Nb2SnS (010) surface [Imm2], 7.1 Å thick layer | DFT (PBEsol) | E_vac − E_F: 4.30 eV
δ′-LiAl3 [Pm-3m], (111) surface, 7.0 Å film | DFT (PBE) | E_vac − E_F: 3.99 eV
CaFe2P2 [I4/mmm], (101) surface, 10.7 Å film | vdW-DF (remark: doubtful) | E_vac − E_F: 4.59 eV
TiIrO4 (100) surface [I-4m2], 3.9 Å thick layer | DFT (PBE) | E_vac − E_F: 6.17 eV
Ti4S4TeSe3, isolated sheet | r2SCAN meta-GGA (remark: doubtful) | E_vac − E_F: 5.41 eV
VMoC (100) surface [I-4m2], 6.2 Å thick layer | DFT (PBEsol) | E_vac − E_F: 4.42 eV
In3P2Sb (010) surface [Imm2], 6.5 Å thick layer | AM05 | E_vac − E_F: 4.46 eV
3R-NbS2, isolated sheet, number of layers: 2 | PBE+D3(BJ) | E_vac − E_F: 6.06 eV
PtCu4, (001) slab, around 13 Å thick, {110} surface in the parent cubic setting, substitutional Ni on the outermost Cu sites | WC | E_vac − E_F: 4.01 eV
TiWC2 (11-20) surface [R-3m], 4.5 Å thick layer | r²SCAN+rVV10 | E_vac − E_F: 4.29 eV
Cu2NiSn (100) surface [Pmn2_1], 6.4 Å thick layer | DFT (PBEsol) | E_vac − E_F: 4.71 eV
WTiO4 [Cmmm], (010) surface, 13.7 Å film | DFT-LDA | E_vac − E_F: 5.15 eV
NiB, (001) film, about 9 Å thick, with Al for the outermost B | DFT (PBEsol) | E_vac − E_F: 4.09 eV
MnCoSi (010) surface [Pnma], 7.1 Å thick layer | r2SCAN meta-GGA | E_vac − E_F: 4.69 eV
WCrGe2Si2 (010) surface [Amm2], 9.1 Å thick layer | DFT (PBEsol) (remark: doubtful) | E_vac − E_F: 4.45 eV
Ni3Sn (100) surface [Pmmn], 10.5 Å thick layer | DFT-LDA | E_vac − E_F: 5.06 eV